Pt2CuAl (Cmmm); GAM (remark: without LO-TO splitting); top optical phonon 292 cm-1